Calculated properties

PBEsol ΔSCF on r²SCAN+rVV10 geometries predicts that a surface Ir atom (bonded to 9 Ir, and to O of the adsorbate; 1.2 Å below the adsorbate-free surface's top heavy atom) beside intact adsorbed AlMe2(OiPr) on p(2×2)-O/Ir(111) (0.25 ML, fcc hollow) (surface coverage 0.98 nm⁻²) (remark: its lab check passed, but had no case like this; at best metastable, as a reacted form is lower) has an Ir 4f7/2 core-level binding energy relative to E_F (calibrated against one experimental peak) of 60.56 eV and an iridium 4f7/2 core-electron binding energy shift (ΔCEBE) from the same level in the substrate of -0.25 eV.
HSE06 on r²SCAN geometries gives Si:Te (Fd-3m, [Te] = 3.9×10²⁰ cm⁻³, 0.781% of Si sites) (periodic neutral impurities, r2SCAN lattice of the undoped host, spin-orbit coupling neglected) (remark: not checked against measurements) an impurity scattering potential for electrons (rms matrix element times cell volume) at q = 0.58 Å⁻¹ and 0.04 eV from the conduction band edge of 48 eV Å³.